Simulation summary

* HfSiTi (P-62m): BLYP formation energy -0.6 eV per atom
* CaPt2Sn (P4/mmm): vdW-DF3-opt2 calculated band gap 0.0 eV
* Ba2GaSiZn2 (P-6m2): PBEsol+D3 density of states within about 0.2 eV of the Fermi level 0.570 states/eV per atom
* As3Cu2PY2Zn2 (Cm), (001) biaxial strain, ε = +1%: PET-OMAD-S (machine-learned potential) (remark: without LO-TO splitting) highest zone-center phonon frequency 291 cm⁻¹
* B4GaMo (P6/mmm): MACE-MPA-0 (machine-learned potential) shear modulus (Hill average) 79.59 GPa, Young's modulus (Hill average) 198.2 GPa, elastic constant C11 418.9 GPa, elastic constant C12 89.61 GPa, elastic constant C13 35.51 GPa, elastic constant C33 155.7 GPa
* Al2C2MoTa3 (P3m1): TM (remark: doubtful: it includes the strain energy of another functional's geometry) formation energy -0.5 eV per atom
* NbRuTaW (P4mm): HSE06 calculated band gap 0.0 eV
* Mg2S5Zn3 (R3m), sheared by +3.38% between the [1-100] and [11-20] axes: r2SCAN calculated smallest direct gap 2.862 eV
* Br2CdCl2I2IrRb (P1): PBEsol formation energy -0.9 eV per atom
* BeS (P-3m1), (0001) biaxial strain, ε = -2%: HSE06+D3 lattice constant a 3.374 Å, lattice constant c 6.172 Å, density 2.241 g/cm³, mean distance to the nearest neighbour 2.047 Å, shortest distance from Be to its first shell of neighbours 2.047 Å, longest distance from Be to its first shell of neighbours 2.186 Å [observed: unstrained BeS (ZnS type, F-43m): density 2.36 g/cm³]
* AgBa2Cu3O4 (C2/m), under uniaxial strain of +2% in the [010] direction: PET-OMAD-S (machine-learned potential) energy relative to the unstrained cell 1.657 meV/atom, uniaxial stress, positive in tension 1.615 GPa
* InBiTe2 (R3m): LAK (remark: doubtful: it includes the strain energy of another functional's geometry) formation energy -0.2 eV per atom
* Au2InSb (Pm), under uniaxial strain of +0.75% in the [010] direction: r2SCAN (remark: without LO-TO splitting) highest zone-center phonon frequency 141 cm⁻¹
* AlNaSe2 (C2/c), (001) biaxial strain, ε = -1.6%: PBEsol energy relative to the unstrained cell 1.732 meV/atom, mean in-plane stress, positive in tension -0.619 GPa
* MgNa2S4Sn (I-4): PBEsol (remark: doubtful: it relaxed to a cell whose proportions differ from the given one's by over 8%) mean electronic relative permittivity 4.330, long-wavelength refractive index (mean over directions) 2.081, birefringence (extraordinary less ordinary index) 0.008
* chalcopyrite As2SnZn: evGW@r2SCAN calculated smallest direct gap 0.668 eV [observed: band gap 0.67 eV]